When LiBi (P4/mmm) (r²SCAN geometry) is calculated with DFT-HSE06, the Fermi velocity averaged over the Fermi surface is 16.4 ×10⁵ m/s.

When hcp Hf (P63/mmc) (r2SCAN structure) is calculated with DFT-r2SCAN, the Fermi velocity averaged over the Fermi surface is 5.25 ×10⁵ m/s.

We ran DFT-r2SCAN on La2RhIn8 (P4/mmm) (r²SCAN geometry) and found that its Fermi velocity averaged over the Fermi surface is 7.55 ×10⁵ m/s.

We ran r2SCAN + SOC on A15 Nb3Si (Pm-3n) (r2SCAN structure) (remark: the lattice has imaginary phonons at 295 K in one or more functionals) and found that its Fermi velocity averaged over the Fermi surface is 3.00 ×10⁵ m/s.

When ScOsGe (P-62m) (r²SCAN geometry) is calculated with LAK, the Fermi velocity averaged over the Fermi surface is 5.21 ×10⁵ m/s.

We ran DFT-HSE06 on Nb7As4 (C2/m) (relaxed using the r2SCAN functional, b the shortest axis and a the longest) and found that its Fermi velocity averaged over the Fermi surface is 3.63 ×10⁵ m/s.

We ran r2SCAN + SOC on LuAuSi (P-6m2) (r2SCAN structure) and found that its Fermi velocity averaged over the Fermi surface is 5.89 ×10⁵ m/s.

When Ti3AlC (Pm-3m) (r2SCAN structure) is calculated with LAK (remark: the lattice has imaginary phonons at 295 K in one or more functionals), the Fermi velocity averaged over the Fermi surface is 3.43 ×10⁵ m/s.

We ran DFT-HSE06 on BaAl2Si2 (Pnma) (geometry optimized at the r²SCAN level, axis convention b < a < c) (remark: its Fermi surface is small, so slight doping could change this greatly) and found that its Fermi velocity averaged over the Fermi surface is 3.56 ×10⁵ m/s.

When Pt7Cu (Fm-3m) (r²SCAN geometry) is calculated with r2SCAN + SOC, the Fermi velocity averaged over the Fermi surface is 4.63 ×10⁵ m/s.

When LaRh3Si2 (P6/mmm) (r2SCAN structure) is calculated with LAK, the Fermi velocity averaged over the Fermi surface is 8.34 ×10⁵ m/s.

When D0a TaNi3 (structure optimized with r2SCAN, axes chosen so that b > c > a) is calculated with DFT-PBEsol, the Fermi velocity averaged over the Fermi surface is 3.39 ×10⁵ m/s.

We ran DFT-HSE06 on HfBi2 (Pnnm) (crystal structure from r2SCAN, cell edges c, a, b in order of increasing length) (remark: without dispersion, so weakly bound layers or chains may lie too far apart) and found that its Fermi velocity averaged over the Fermi surface is 4.50 ×10⁵ m/s.

We ran DFT-HSE06 on ZrPtGa (P-62c) (r²SCAN geometry) and found that its Fermi velocity averaged over the Fermi surface is 2.93 ×10⁵ m/s.

We ran DFT-r2SCAN on IrSn4 (Ccce) (crystal structure from r2SCAN, cell edges c, a, b in order of increasing length) and found that its Fermi velocity averaged over the Fermi surface is 7.68 ×10⁵ m/s.

We ran r2SCAN + SOC on simple cubic antimony (r²SCAN geometry) (remark: without dispersion, so weakly bound layers or chains may lie too far apart; the lattice has imaginary phonons at 295 K in one or more functionals) and found that its Fermi velocity averaged over the Fermi surface is 16.5 ×10⁵ m/s.

When Nb2GaC MAX phase (P63/mmc) (r2SCAN structure) is calculated with DFT-HSE06, the Fermi velocity averaged over the Fermi surface is 6.61 ×10⁵ m/s.

We ran DFT-PBEsol on D024 TiPd3 (P63/mmc) (r2SCAN structure) and found that its Fermi velocity averaged over the Fermi surface is 3.93 ×10⁵ m/s.

We ran DFT-HSE06 on L21 Cu2TiAl (r²SCAN geometry) and found that its Fermi velocity averaged over the Fermi surface is 6.78 ×10⁵ m/s.

When RhGa3 (Cmcm) (structure optimized with r2SCAN, axes chosen so that b > c > a) is calculated with LAK, the Fermi velocity averaged over the Fermi surface is 6.56 ×10⁵ m/s.

When cubic perovskite SrNbO3 (r²SCAN geometry) is calculated with DFT-HSE06, the Fermi velocity averaged over the Fermi surface is 8.11 ×10⁵ m/s.

We ran DFT-PBEsol on La2Ni2In (P4/mbm) (r²SCAN geometry) and found that its Fermi velocity averaged over the Fermi surface is 3.89 ×10⁵ m/s.

When Ti3O (P312) (r2SCAN structure) is calculated with LAK, the Fermi velocity averaged over the Fermi surface is 1.69 ×10⁵ m/s.

When KBi2 (Fd-3m) (r2SCAN structure) is calculated with r2SCAN + SOC (remark: without dispersion, so weakly bound layers or chains may lie too far apart), the Fermi velocity averaged over the Fermi surface is 9.35 ×10⁵ m/s.

When Lu5Pb3 (P63/mcm) (r2SCAN structure) is calculated with r2SCAN + SOC, the Fermi velocity averaged over the Fermi surface is 2.65 ×10⁵ m/s.

We ran DFT-HSE06 on NiBi3 (Pnma) (r2SCAN structure, axes b < a < c) (remark: without dispersion, so weakly bound layers or chains may lie too far apart) and found that its Fermi velocity averaged over the Fermi surface is 5.51 ×10⁵ m/s.

We ran LAK on RbAgF3 (I4/mcm) (r²SCAN geometry) and found that its Fermi velocity averaged over the Fermi surface is 4.41 ×10⁵ m/s.

When Nb5Ga3 (I4/mcm) (r²SCAN geometry) is calculated with DFT-r2SCAN, the Fermi velocity averaged over the Fermi surface is 3.47 ×10⁵ m/s.

When ScAuAl (P-62c) (r2SCAN structure) is calculated with DFT-HSE06, the Fermi velocity averaged over the Fermi surface is 5.36 ×10⁵ m/s.

When ScGe2 (scandium digermanide) (Cmcm) (crystal structure from r2SCAN, cell edges c, a, b in order of increasing length) is calculated with r2SCAN + SOC, the Fermi velocity averaged over the Fermi surface is 8.13 ×10⁵ m/s.

When Li5Sn2 (R-3m) (r²SCAN geometry) is calculated with DFT-r2SCAN, the Fermi velocity averaged over the Fermi surface is 9.07 ×10⁵ m/s.

When InNbS2 (P-6m2) (r²SCAN geometry) is calculated with DFT-HSE06, the Fermi velocity averaged over the Fermi surface is 5.92 ×10⁵ m/s.